Computed values

Cr2CaBaO8 in P-3m1 by r2SCAN -> average net Bader charge per Ba atom 1.70 e, average net Bader charge per Ca atom 1.67 e, average net Bader charge per Cr atom 2.20 e, average net Bader charge per O atom -0.97 e
La4SrON4 in I4/m by r2SCAN + spin-orbit coupling -> hole-band spin splitting 0.00 meV, valence-band spin-splitting coefficient α 0.00 eV Å, magnitude of the conduction-band spin splitting 0.00 meV, k-linear conduction-band spin-splitting coefficient 0.00 eV Å
IrTe2 in Pa-3 by r2SCAN -> density of electronic states at ε_F 0.78 per eV per atom
Ag4Sc2YSi4 in Immm by r2SCAN -> unscreened Drude plasma energy 2.89 eV, minimum principal-axis bare plasma energy ħω_p,min 2.02 eV, lowest plasmon energy ħω_pl 14.37 eV, solar absorptance at zero transmittance 50 %, light transmittance τ_v of a 10 nm layer 21 %, spectral extent of optical hyperbolicity 0.00 eV
C11H8N2S in P21 by r2SCAN+rVV10 -> number of 3p electrons per sulfur atom in filled states 3.8, VBM-referenced center of mass of the occupied S 3p partial DOS -3.59 eV
TlRbGeO3 in P-1 by r2SCAN -> mean Rb Bader volume 26.8 Å³, mean Tl Bader volume 33.0 Å³, mean Ge Bader volume 9.1 Å³, mean O Bader volume 18.0 Å³
Pt4PdSc5 in P4/mmm by r2SCAN -> volume 17.8 Å3/atom
NpI4O12 in P4_2/n by r2SCAN+rVV10 (remark: elastically unstable) -> elastic stiffness constant C11 43.3 GPa, elastic stiffness constant C12 28.7 GPa, elastic stiffness constant C13 20.5 GPa, elastic stiffness constant C33 132 GPa, elastic stiffness constant C44 -1.4 GPa, elastic stiffness constant C66 18.1 GPa
C14H18O6 in P-1 by r2SCAN+rVV10 -> ΔE_hull 161 meV atom⁻¹, cohesive energy per atom 4.79 eV per atom, mass per unit volume 1.50 g cm⁻³
Al6Ni4La in P-6m2 by r2SCAN -> free-carrier plasma frequency 4.34 eV, rms Fermi velocity ⟨v_F²⟩^(1/2) 4.63 ×10⁵ m/s, product of resistivity and mean free path 13.5 ×10⁻¹⁶ Ω m², ħω_p,min 3.51 eV, maximum Drude plasma frequency 5.65 eV, resistivity × MFP along the best axis 8.08 ×10⁻¹⁶ Ω m²
NpMnBa2S5 in Cmc2_1 by r2SCAN+rVV10 shifted to the HSE06 gap -> refractive index along the a axis at 589 nm 2.55, refractive index for 589 nm light polarised parallel to the b-axis 2.65, RI at 589 nm (along c) 2.42
Ir2WV in Cmmm by r2SCAN -> CIELAB lightness L* 81, CIELAB red-green coordinate a* -2, CIELAB b* -1, CIELAB chroma C* 3
In2CaTe4 in I422 by r2SCAN+rVV10 -> Pugh's ratio B/G 2.67, longitudinal wave velocity 2.83 km s⁻¹, shear sound velocity 1.41 km s⁻¹, v_m 1.59 km s⁻¹, θ_Debye 146 K, minimum lattice thermal conductivity 0.30 W m⁻¹ K⁻¹
Tl2PbGeS4 in P21/c by r2SCAN shifted to the HSE06 gap + spin-orbit coupling -> computed onset energy in excess of the band gap E_g 0.14 eV, direct absorption edge (α = 10 μm⁻¹) 2.63 eV, absorption coefficient at 589 nm from direct transitions 0.00 per μm, ideal solar conversion efficiency of a 0.5 micron thick PV cell without phonon-assisted absorption 16.3 %
Pt7ScSi2 in I4/mmm by r2SCAN -> σ_abs/V for a small spherical nanoparticle in water at λ = 400–700 nm 11 μm²/μm³, σ_abs/V for a small spherical nanoparticle in water at λ = 700–1350 nm 5.0 μm²/μm³
Zn4MgGe in F-43m by r2SCAN -> density of electronic states at ε_F 0.42 per eV per atom